{"formula": "Rh1 Sr4", "sg": "Cmce", "xc": "r²SCAN, for the best-conducting or the mean polarisation", "lowest plasmon energy (best-conducting or mean polarization) [eV]": 5.47}